Calculated properties

| compound | case | theory | remark | result |
|---|---|---|---|---|
| fcc Cu Σ13 (320)[001] symmetric tilt grain boundary containing Al | one solute atom per 0.69 nm² | GGA-PBEsol | the same calculation in r2SCAN missed its lab check | E_seg,min (from a bulk Cu substitutional site, negative if bound) -0.24 eV |
| Mg at the coincidence interface of Cu(111) with Ta-terminated trigonal Ta2N(0001) | one solute atom per 0.72 nm², matched at 13:9 surface cells, rotated by 13.9°, Ta2N strained by -1.2% and -1.2% | r²SCAN | not checked against measurements; an idealized interface, with no sites tried inside the Ta2N | E_seg,min (from a bulk Cu substitutional site, negative if bound) -0.13 eV |
| Mn at the coincidence interface of Cu(001) with TiN(001) | one solute atom per 0.83 nm², matched at 13:9 surface cells, rotated by 33.7°, TiN strained by 1.5% and 1.5% | RPBE | not checked against measurements; an idealized interface, with no sites tried inside the TiN | E_seg,min (from a bulk Cu substitutional site, negative if bound) -0.50 eV |
| interfacial Mn in the Cu(111)/Si3N4(0001) coincidence interface (beta polymorph of Si3N4) | one solute atom per 0.50 nm², matched at 9:1 surface cells, rotated by 0°, Si3N4 strained by -0.3% and -0.3% | r²SCAN | not checked against measurements; an idealized interface, with no sites tried inside the Si3N4 | E_seg,min (from a bulk Cu substitutional site, negative if bound) -0.42 eV |
| Bi at the Cu(111)/α-quartz SiO2(0001) coincidence interface with O-terminated SiO2 | substituting on the most compressed Cu site, one solute atom per 0.66 nm², matched at 4:1 surface cells, rotated by 0°, SiO2 strained by 2.8% and 2.8% | r²SCAN | not checked against measurements; an idealized interface, with no sites tried inside the SiO2 | segregation energy from substitutional solution in bulk copper (negative when the solute is bound) 0.33 eV |
| Ni at the coincidence interface of Cu(111) with N-terminated WC-type TaN(0001) | substituting for Cu 0.8 Å from the interface plane, one solute atom per 0.66 nm², matched at 4:3 surface cells, rotated by 30°, TaN strained by -0.6% and -0.6% | r²SCAN | not checked against measurements; an idealized interface, with no sites tried inside the TaN | segregation energy from substitutional solution in bulk copper (negative when the solute is bound) -0.15 eV |
| P solute at the Cu(111)∥bcc-Ta(110) CSL interface | substituting on the most compressed Cu site, one solute atom per 0.78 nm², matched at 14:10 surface cells, rotated by 10.2°, Ta strained by 3.1% and -2.7% | r²SCAN | not checked against measurements; an idealized interface, with no sites tried inside the Ta | segregation energy from substitutional solution in bulk copper (negative when the solute is bound) -0.09 eV |
| Mn at the coincidence interface of Cu(111) with cubic (3C) SiC(111) terminated by Si | one solute atom per 0.72 nm², matched at 13:9 surface cells, rotated by 13.9°, SiC strained by -1.4% and -1.4% | GGA-PBEsol | not checked against measurements; an idealized interface, with no sites tried inside the SiC | E_seg,min (from a bulk Cu substitutional site, negative if bound) -0.34 eV |
| Cl at the coincidence interface of Cu(111) with Ru(0001) | one solute atom per 0.72 nm², matched at 13:12 surface cells, rotated by 16.1°, Ru strained by -2.7% and -2.7% | GGA-PBEsol | not checked against measurements; an idealized interface, with no sites tried inside the Ru | E_seg,min (from a bulk Cu substitutional site, negative if bound) -0.45 eV |